Calculated properties

| formula | system | functional | remark | E_m^[1̄01] (Si interstitial/interstitialcy) [eV] | E_m^[12̄1] (Si interstitial/interstitialcy) [eV] |
|---|---|---|---|---|---|
| Si diffusion along the coincidence interface of Cu(111) with Si-terminated 3C-SiC(111) | matched at 13:9 surface cells, rotated by 13.9°, SiC strained by -1.4% and -1.4% | DFT-PBEsol | the same calculation in r2SCAN missed its lab check; an idealized interface; may depend on the cell's width | 0.97 | 0.97 |